Fe₃Mn₃BaO₁₁ [Cmcm]
functional: DFT-HSE06
calculated band gap: 2.0 eV

MnBiNaCl₆ [P-31c]
functional: DFT-HSE06
calculated band gap: 4.7 eV

Ca₄CN₄ [Pnma]
functional: DFT-HSE06
calculated band gap: 2.8 eV

Ca3(BO3)P [P63/mmc]
functional: DFT-HSE06
calculated band gap: 3.3 eV

Fe₂LaGeSi [I4mm]
functional: DFT-r2SCAN
calculated band gap: 0.0 eV

ordered TiTa₀.₅Nb₀.₅ [P4/mmm]
functional: DFT-r2SCAN
calculated band gap: 0.0 eV

CuBa₂As₂ [C2/m]
functional: DFT-HSE06
calculated band gap: 0.4 eV

Ca4V2O9 [P-3c1]
functional: DFT-HSE06
calculated band gap: 3.6 eV

Al₃PtSr₃Ge₂ [P-62m]
functional: DFT-r2SCAN
calculated band gap: 0.0 eV

NbRhO₄ [I4₁md]
functional: DFT-HSE06
calculated band gap: 2.5 eV

Li2ScNpSe4 [P2/m]
functional: DFT-HSE06
calculated band gap: 0.9 eV

C₂₈H₃₆S₂ [P-1]
functional: DFT-HSE06
calculated band gap: 3.4 eV

TiGaSr₂O₆ [Fm-3m]
functional: DFT-HSE06
calculated band gap: 0.0 eV

Cs₂PtC₄N₄ [Imma]
functional: DFT-r2SCAN
calculated band gap: 3.1 eV

SnAlAu₆ [C2/m]
functional: DFT-r2SCAN
calculated band gap: 0.0 eV

C₅H₁₄AsNO₄ [P2₁]
functional: r2SCAN+rVV10
calculated band gap: 5.3 eV